{"compound": "orthorhombic ordered W₀.₇₅Mo₀.₂₅S₂", "space_group": "No. 44", "system": "-1% (010) biaxial strain", "method": "PBE+D3(BJ)", "maximum first-shell bond length around molybdenum [Å]": 2.400, "out-of-plane strain normal to (010) [%]": 0.336}